Simulation summary

Within r²SCAN ΔSCF on r²SCAN+rVV10 geometries, a surface Ni atom (bonded to 6 Al and 3 Ni, and to N of the adsorbate; 0.2 Å below the adsorbate-free surface's top heavy atom; one of 2 alike) beside reacted NF3 (split into N (on Al and Ni) and 3 × F (on Al)) on clean NiAl(110) (surface coverage 1.08 nm⁻²) (remark: its lab check passed, but had no case like this; other products may be lower) is found to have a BE(Ni 2p3/2) relative to the Fermi edge with single-line experimental calibration of 852.64 eV, a binding energy offset of the nickel 2p3/2 photoemission peak from the substrate's own peak of -0.23 eV, an initial-state contribution to the substrate-referenced nickel 2p3/2 binding-energy shift of -0.14 eV and a Ni 2p3/2 core-level shift from the substrate line (final-state part only) of -0.09 eV.
Within r²SCAN ΔSCF on r²SCAN+rVV10 geometries, a surface Ni atom (bonded to 4 Si, and to P of the adsorbate; 0.2 Å above the adsorbate-free surface's top heavy atom) beside intact adsorbed PH3 on bare (010) surface of NiSi (space group Pnma, b < a and b < c) (surface coverage 0.89 nm⁻²) (remark: its lab check passed, but had no case like this; the thin slab distorts; the surface is metastable, as it has a lower form; its calibration, in a metal, may not carry over; at best metastable, as a reacted form is lower) is found to have a BE(Ni 2p3/2) relative to the Fermi edge with single-line experimental calibration of 853.35 eV.